| Crystal | Symmetry | System | Theory | Remark | Result |
|---|---|---|---|---|---|
| GeK2Sb2Sn | P3m1 | 1 + 1 superlattice | GGA-PBEsol | - | bulk modulus 25 GPa |
| MoS4Ti | P-6m2 | - | LDA | doubtful: it includes the strain energy of another functional's geometry | energy of formation -1.19 eV per atom |